When the elementary step SiBrN(CH₃)₂* + * → N(CH₃)₂* + SiBr* on Si-terminated TaSi₂(101̄2) is calculated with rev-vdW-DF2 (remark: this method missed its lab check), the energy barrier for the surface reaction from the adsorbed initial state is 0.43 eV. We ran optB88-vdW//rev-vdW-DF2 on the reaction AlH* → Al* + H* on Al/Ni-terminated NiAl(110) (remark: the same calculation in rev-vdW-DF2 missed its lab check) and found that its energy barrier for the surface reaction from the adsorbed initial state is 0.63 eV. When the reaction CH2CO* → CH2C* + O* on Rh(211) is calculated with r2SCAN+rVV10//rev-vdW-DF2 (remark: the same calculation in rev-vdW-DF2 missed its lab check; the slab's lower magnetic state isn't used), the energy barrier for the surface reaction from the adsorbed initial state is 0.64 eV and the transition-state energy relative to the gas-phase reactant is -1.84 eV. We ran r2SCAN+rVV10//rev-vdW-DF2 on the surface reaction SiH₂F₂* → SiHF₂* + H* on the Si-terminated MnP-type RhSi(011) surface (axes b < a < c) (remark: the same calculation in rev-vdW-DF2 missed its lab check; the barrier may be too low, as DFT didn't follow the whole path) and found that its energy barrier for the surface reaction from the adsorbed initial state is 0.03 eV and its transition-state energy relative to the gas-phase reactant is -0.64 eV. We ran RPBE//rev-vdW-DF2 on the reaction CH3CH2C(O)CCCHCHC* → CH3CH2C(C)O* + CCHCHC* on Mo(321) and found that its energy barrier for the surface reaction from the adsorbed initial state is 1.04 eV. When scission of surface-bound CHCHCCCHC into surface-bound CHCHC and CCHC on Ir(211) is calculated with rev-vdW-DF2 (remark: this method missed its lab check), the energy barrier for the surface reaction from the adsorbed initial state is 1.34 eV. When the reaction CHCCC* → CCC* + CH* on Al-terminated θ-CuAl2(001) is calculated with r2SCAN+rVV10//rev-vdW-DF2 (remark: the same calculation in rev-vdW-DF2 missed its lab check; the surface itself rearranges), the energy barrier for the surface reaction from the adsorbed initial state is 1.80 eV. We ran optB88-vdW//rev-vdW-DF2 on the elementary step SiHN(CH₃)₂* + * → N(CH₃)₂* + SiH* on Si-terminated TiSi₂(111) in the C54 phase (remark: the same calculation in rev-vdW-DF2 missed its lab check) and found that its energy barrier for the surface reaction from the adsorbed initial state is 0.67 eV. When CH₃CH(CH₃)NC(CH₂)NC(CH₃)CH₃(ads) → CH₃CH(CH₂)NC(CH₂)NC(CH₃)CH₃(ads) + H(ads) on NiSi(111) with mixed Ni/Si termination is calculated with r2SCAN+rVV10//rev-vdW-DF2 (remark: the same calculation in rev-vdW-DF2 missed its lab check), the energy barrier for the surface reaction from the adsorbed initial state is 1.82 eV. We ran RPBE//rev-vdW-DF2 on the reaction Ti(NH)Cl2* → TiCl2* + NH* on N/Ti-terminated TiN(100) (remark: the barrier may be too low, as DFT didn't follow the whole path) and found that its energy barrier for the surface reaction from the adsorbed initial state is 2.64 eV. We ran optB88-vdW//rev-vdW-DF2 on acac loss from adsorbed SiH₃OC(CH₃)(CHC(CH₃)(O)), giving acac* + SiH₃*, on Co/Si-terminated CoSi(100) (acac: acetylacetonate) (remark: the same calculation in rev-vdW-DF2 missed its lab check; a lower, chelated state may have been missed; it probably has a faster way to split) and found that its energy barrier for the surface reaction from the adsorbed initial state is 1.15 eV. When the reaction Ru(chd)(CO)3* → Ru(cyclo[CH2CHCHCHCHCH])(CO)3* + H* on Ru(0001) precovered with 7.5 CO per nm² (1.59 nm² cell, chd: 1,3-cyclohexadiene) is calculated with r2SCAN+rVV10//rev-vdW-DF2 (remark: the same calculation in rev-vdW-DF2 missed its lab check on clean surfaces' barriers; the barrier may be too high, as the path starts above the reactants' lowest state), the energy barrier for the surface reaction from the adsorbed initial state is 1.62 eV, the reverse activation barrier from the separately adsorbed products is 1.44 eV and the transition-state energy relative to the gas-phase reactant is -2.39 eV. We ran r2SCAN+rVV10//rev-vdW-DF2 on CH₃CH₂CH₃(a) → CH₃CH₂CH₂(a) + H(a) on the Si-terminated (111) face of CoSi₂ (remark: the same calculation in rev-vdW-DF2 missed its lab check) and found that its energy barrier for the surface reaction from the adsorbed initial state is 1.13 eV and its transition-state energy relative to the gas-phase reactant is 0.83 eV. When scission of SiHCl* into SiCl* and H* on the (011) face of IrSi terminated by Si (axes b < a < c) is calculated with optB88-vdW//rev-vdW-DF2 (remark: the same calculation in rev-vdW-DF2 missed its lab check; the saddle has no imaginary mode on a rigid slab), the energy barrier for the surface reaction from the adsorbed initial state is 0.35 eV. We ran rev-vdW-DF2 on the reaction CH2CHC* → CHCHC* + H* on Si-terminated hexagonal MoSi2(10-11) (remark: this method missed its lab check) and found that its energy barrier for the surface reaction from the adsorbed initial state is 0.58 eV. When the reaction Rh(Me-amd)* → Rh* + Me-amd* on Al/Rh-terminated RhAl(110) (Me-amd: N,N'-dimethylacetamidinate) is calculated with optB88-vdW//rev-vdW-DF2 (remark: the same calculation in rev-vdW-DF2 missed its lab check), the energy barrier for the surface reaction from the adsorbed initial state is 0.07 eV. We ran RPBE//rev-vdW-DF2 on the reaction Ta(N(CH3)2)3N* → Ta(N(CH3)2)3* + N* on N-terminated ε-TaN(10-11) (remark: a lower path, on which other bonds change too, may exist) and found that its energy barrier for the surface reaction from the adsorbed initial state is 1.95 eV. When the decomposition of adsorbed Mo(NH)(OH)Cl to adsorbed Mo(NH)Cl and OH over the Mo/N-terminated (001) surface of β-Mo₂N is calculated with rev-vdW-DF2 (remark: this method missed its lab check), the energy barrier for the surface reaction from the adsorbed initial state is 0.63 eV. When the elementary step CHCHC* + * → CCHC* + H* on Co(0001) is calculated with RPBE//rev-vdW-DF2, the energy barrier for the surface reaction from the adsorbed initial state is 0.73 eV. When the reaction CH3NH* → CH3* + NH* on Si/Ti-terminated Ti5Si3(0001) is calculated with optB88-vdW//rev-vdW-DF2 (remark: the same calculation in rev-vdW-DF2 missed its lab check; the program warned about an electronic state), the energy barrier for the surface reaction from the adsorbed initial state is 0.82 eV. We ran rev-vdW-DF2 on AlH₂Cl(a) → AlHCl(a) + H(a) on the Al-terminated (110) face of Al₃Ti (remark: this method missed its lab check) and found that its energy barrier for the surface reaction from the adsorbed initial state is 0.40 eV and its transition-state energy relative to the gas-phase reactant is -1.49 eV. We ran r2SCAN+rVV10//rev-vdW-DF2 on C₂H₅(a) → CH₃CH(a) + H(a) on the Si-terminated (110) face of Mo₅Si₃ (remark: the same calculation in rev-vdW-DF2 missed its lab check; the barrier may be too low, as DFT didn't follow the whole path) and found that its energy barrier for the surface reaction from the adsorbed initial state is 0.86 eV. We ran RPBE//rev-vdW-DF2 on the elementary step C₂H₂* + * → CHC* + H* on W(110) and found that its energy barrier for the surface reaction from the adsorbed initial state is 1.21 eV and its transition-state energy relative to the gas-phase reactant is -2.63 eV. We ran r2SCAN+rVV10//rev-vdW-DF2 on CH₃CHCH₂* dissociation to CH₃CHCH* + H* over the Ru/Si-terminated CsCl-type RuSi(110) slab (remark: the same calculation in rev-vdW-DF2 missed its lab check) and found that its energy barrier for the surface reaction from the adsorbed initial state is 0.88 eV and its transition-state energy relative to the gas-phase reactant is -0.15 eV.